Q: What does DD-PBE0 give for interstitial oxygen in amorphous gallium zinc oxide (Ga:Zn = 2:1) (at a site where it rests at charge 0 as a peroxide ion, with O bonded to Ga at 1.96 Å, Zn at 2.02 Å, and O bonded to Zn at 1.98 Å, Ga at 1.98 Å) (remark: a learned potential made the glass; not checked against measurements, and a related check on crystals missed; a single hole may be bound too weakly; one site in one model; includes a lasting rearrangement of the glass)?
A: The effective correlation energy U is -1.16 eV.

Q: What does r2SCAN ΔSCF on r2SCAN+rVV10 geometries give for an F atom (bonded to 3 La of the surface) of reacted HF (split into F (on La) and H (on O)) on adsorbate-free hexagonal La2O3(0001) (coverage 0.83 per nm²) (remark: not checked against measurements; other products may be lower)?
A: The initial-state part of the F 1s shift (relative to F bonded to H in gaseous HF) is -2.48 eV.